Computed values

* Y<sub>2</sub>RhSi<sub>2</sub>(010) surface [C2/m, No. 12], 6.3 Å thick layer: WC work function φ 3.32 eV
* Ti<sub>5</sub>Se<sub>4</sub>(101) surface [I4/m, No. 87], 12.9 Å thick layer: LDA work function φ 3.40 eV
* Ta<sub>3</sub>VN<sub>4</sub>(11-20) surface [P-6m2, No. 187], 4.3 Å thick layer: HSE06 work function φ 4.15 eV
* MAX-phase Ti<sub>2</sub>GaC(10-10) surface, 7.9 Å thick layer: r2SCAN work function φ 3.94 eV
* PtCu<sub>3</sub>(100) surface [I4/mmm, No. 139], 3.7 Å thick layer: r2SCAN work function φ 4.95 eV
* SiAs<sub>2</sub>, neutral As vacancy (site 3 of 4) in a sheet, 48-atom simulation cell: PBEsol+D3 (remark: doubtful) work function φ 5.22 eV
* LaCr<sub>2</sub>P<sub>2</sub>(101) surface [I4/mmm, No. 139], 3.6 Å thick layer: r2SCAN (remark: doubtful) work function φ 3.98 eV
* Ti<sub>4</sub>CoAl<sub>3</sub>(010) surface [Cm, No. 8], 7.5 Å thick layer: r2SCAN work function φ 3.67 eV
* NiCu5 [P-3m1], (11-20) surface, 7.5 Å film: HSE12s (remark: doubtful) work function φ 4.25 eV
* RhNi3 [I4/mmm], (100) surface, 3.5 Å film: vdW-DF2 work function φ 5.37 eV
* LaAuSi(11-20) surface [P-6m2, No. 187], 6.5 Å thick layer: r2SCAN work function φ 3.71 eV
* HfTiC2 [Pmmn], (100) surface, 9.5 Å film: PBEsol work function φ 3.67 eV
* C14 ZrV<sub>2</sub>(10-10) surface, 13.4 Å thick layer: r2SCAN+D3(BJ)+SOC work function φ 3.60 eV
* HfPd<sub>2</sub>Cu(100) surface [Pmmn, No. 59], 4.5 Å thick layer: r2SCAN work function φ 4.54 eV
* PuRh<sub>3</sub>(111) surface [Pm-3m, No. 221], 6.8 Å thick layer: r2SCAN work function φ 3.93 eV
* ScHf<sub>2</sub>NiCu<sub>2</sub>Al<sub>3</sub>(010) surface [Amm2, No. 38], 11.1 Å thick layer: r2SCAN work function φ 3.57 eV
* Zr2NbAg [P4/mmm], (110) surface, 9.6 Å film: r2SCAN+D3(BJ) work function φ 4.07 eV
* RuIr [I41/amd], (110) surface, 6.7 Å film: PBEsol work function φ 4.58 eV
* ordered Ba<sub>0.75</sub>Ca<sub>0.25</sub>(11-20) surface [P-6m2, No. 187], 8.4 Å thick layer: LDA (remark: doubtful: a label or description may not fit the structure that was computed) work function φ 2.54 eV
* ordered HfAs<sub>0.5</sub>P<sub>0.5</sub>(11-20) surface [P6<sub>3</sub>/mmc, No. 194], 7.4 Å thick layer: LDA work function φ 4.34 eV
* V<sub>2</sub>WCr<sub>3</sub>(100) surface [Cmmm, No. 65], 8.3 Å thick layer: HSE06 work function φ 4.87 eV
* Ti<sub>4</sub>AlSiN<sub>2</sub>(11-20) surface [P-6m2, No. 187], 5.9 Å thick layer: r2SCAN+D3(BJ) work function φ 3.52 eV
* ordered Ta<sub>0.5</sub>Nb<sub>0.5</sub>C(11-20) surface [R3m, No. 160], 6.2 Å thick layer: r2SCAN+SOC work function φ 3.87 eV
* CeRuSiH(100) surface [P4/nmm, No. 129], 8.3 Å thick layer: PBEsol work function φ 3.73 eV